{"compound": "Fe3Co3Si2", "space_group": "R3m", "system": "-4.5% biaxial strain in the (0001) plane", "method": "DFT-LDA", "remark": "doubtful", "mean density of states in a window of roughly ±0.2 eV centred on EF [states/eV per atom]": 0.469, "electron spin polarization in an energy window around EF [%]": -11.18}
{"compound": "tetragonal CoCuAl3", "space_group": "I4mm", "method": "GGA-PBE", "mean density of states in a window of roughly ±0.2 eV centred on EF [states/eV per atom]": 0.421}
{"compound": "cubic NiAl2", "space_group": "Fm-3m", "method": "GGA-PBEsol", "mean density of states in a window of roughly ±0.2 eV centred on EF [states/eV per atom]": 0.429, "mean magnitude of the group velocity on the Fermi surface [10⁵ m/s]": 8.993}
{"compound": "trigonal TiSeTe", "space_group": "P3m1", "method": "LDA (VWN)", "mean density of states in a window of roughly ±0.2 eV centred on EF [states/eV per atom]": 0.438}
{"compound": "hexagonal CuC6", "space_group": "P6/mmm", "method": "DFT-LDA", "mean density of states in a window of roughly ±0.2 eV centred on EF [states/eV per atom]": 0.260}
{"compound": "hexagonal ZrTaNb2N4", "space_group": "P-6m2", "system": "uniaxial strain ε = -3% along [0001]", "method": "GGA-PBEsol", "mean density of states in a window of roughly ±0.2 eV centred on EF [states/eV per atom]": 0.251, "strain-induced change in total energy [meV atom⁻¹]": 18.71, "uniaxial tensile stress (negative in compression) [GPa]": -17.76}
{"compound": "orthorhombic Cr3GaB4", "space_group": "Pmmm", "method": "GGA-PBEsol", "mean density of states in a window of roughly ±0.2 eV centred on EF [states/eV per atom]": 0.554}
{"compound": "tetragonal Si2CGe", "space_group": "P-4m2", "system": "(001) in-plane biaxial strain of -2%", "method": "GGA-PBE", "mean density of states in a window of roughly ±0.2 eV centred on EF [states/eV per atom]": 0.238, "avg. in-plane stress (+ = tension) [GPa]": -4.060}